An F atom (bonded to Mo, and to Hf of the surface; one of 2 alike) of intact adsorbed MoF6 on clean monoclinic HfO2(001) slab (adsorbed at a surface density of 0.95 × 10¹⁴ per cm²) was studied in PBEsol ΔSCF on r2SCAN+rVV10 geometries (remark: not checked against measurements; the surface is metastable, as it has a lower form; partly dissociated, with a bond stretched by over 18%; at best metastable, as a reacted form is lower; a bond of the surface opens), where its core-level F 1s binding-energy shift (relative to F bonded to Mo in gaseous MoF6) equals -2.19 eV.

F on O's site next to La on Zr's site in monoclinic ZrO2 (P21/c) (charge 0, on the O site with 3 Zr at 2.05 to 2.16 Å, atom: F with 2 Zr at 2.19 Å, 1 La at 2.46 Å and 6 O at 2.65 to 2.78 Å, part of the defect) was studied in PBEsol ΔSCF on r2SCAN geometries (remark: such values missed their lab check, which had only other elements), where its core-level F 1s binding-energy shift (relative to F on O's site at charge +1) equals -0.44 eV.

An F atom (in CF; bonded to C) of reacted CF2 (split into CF (on W) and F (on W)) on pristine W(110) (adsorbed at a surface density of 0.88 × 10¹⁴ per cm²) was studied in r2SCAN ΔSCF on r2SCAN+rVV10 geometries (remark: not checked against measurements; other products may be lower), where its core-level F 1s binding-energy shift (relative to F bonded to C in gaseous CF2, after adding the adsorbate-free surface's work function) equals -5.47 eV, its initial-state part of the F 1s shift (relative to F bonded to C in gaseous CF2, after adding the adsorbate-free surface's work function) equals -1.62 eV and its final-state (screening) part of the F 1s shift (relative to F bonded to C in gaseous CF2, after adding the adsorbate-free surface's work function) equals -3.85 eV.

Within HSE06 ΔSCF on r2SCAN geometries, a F substitutional on O next to a F substitutional on O in bromellite (BeO) (charge -2, atom: F with 2 Be at 1.52 to 1.68 Å, part of the defect) (remark: such values missed their lab check, which had only other elements) is found to have a core-level F 1s binding-energy shift (relative to F on O's site at charge +1) of -4.51 eV.

Within r2SCAN ΔSCF on r2SCAN+rVV10 geometries, an F atom (bonded to W; F-W 1.87 Å) of intact adsorbed WF6 on pristine Al(111) (adsorbed at a surface density of 0.91 × 10¹⁴ per cm²) (remark: not checked against measurements; partly dissociated, with a bond stretched by over 18%; at best metastable, as a reacted form is lower) is found to have a core-level F 1s binding-energy shift (relative to F bonded to W in gaseous WF6, after adding the adsorbate-free surface's work function) of -5.38 eV, an initial-state part of the F 1s shift (relative to F bonded to W in gaseous WF6, after adding the adsorbate-free surface's work function) of -2.74 eV and a final-state (screening) part of the F 1s shift (relative to F bonded to W in gaseous WF6, after adding the adsorbate-free surface's work function) of -2.64 eV.

Within r2SCAN ΔSCF on r2SCAN+rVV10 geometries, an F atom (bonded to 3 Mg of the surface) of reacted XeF2 (split into Xe (with no bond to the surface) and 2 × F (on Mg)) on bare MgO(100) (coverage 0.71 per nm²) (remark: not checked against measurements; other products may be lower) is found to have a core-level F 1s binding-energy shift (relative to F bonded to Xe in gaseous XeF2) of -1.91 eV, an initial-state part of the F 1s shift (relative to F bonded to Xe in gaseous XeF2) of -1.35 eV and a final-state (screening) part of the F 1s shift (relative to F bonded to Xe in gaseous XeF2) of -0.56 eV.

An F atom (bonded to Ti of the surface) of reacted CF2 (split into CF (on Si and Ti) and F (on Ti)) on clean C54-TiSi2(001) (adsorbed at a surface density of 0.64 × 10¹⁴ per cm²) was studied in PBEsol ΔSCF on r2SCAN+rVV10 geometries (remark: not checked against measurements; the thin slab distorts; the surface is metastable, as it has a lower form; other products may be lower), where its core-level F 1s binding-energy shift (relative to F bonded to C in gaseous CF2, after adding the adsorbate-free surface's work function) equals -7.85 eV.

Within r2SCAN ΔSCF on r2SCAN+rVV10 geometries, an F atom (bonded to Ti; one of 2 alike) of intact adsorbed TiF4 on Ir(111) with one fcc-bound O atom per four top-layer Ir atoms (2×2 periodicity) (adsorbed at a surface density of 0.98 × 10¹⁴ per cm²) (remark: not checked against measurements; partly dissociated, with a bond stretched by over 18%; a bond of the surface opens) is found to have a core-level F 1s binding-energy shift (relative to F bonded to Ti in gaseous TiF4, after adding the adsorbate-free surface's work function) of -4.08 eV, an initial-state part of the F 1s shift (relative to F bonded to Ti in gaseous TiF4, after adding the adsorbate-free surface's work function) of -1.77 eV and a final-state (screening) part of the F 1s shift (relative to F bonded to Ti in gaseous TiF4, after adding the adsorbate-free surface's work function) of -2.31 eV.